According to mBEEF, Sc3Pd2In4 (P-6) has a density of electronic states g(E) within roughly 0.4 eV on either side of the Fermi level of 0.389 states/eV per atom.